DFT results

We ran r²SCAN on Ba₃InRu₂O₉(202̄1) [P6₃/mmc, no. 194] (remark: may be polar) and found that its E_surf is 1.0 J/m2.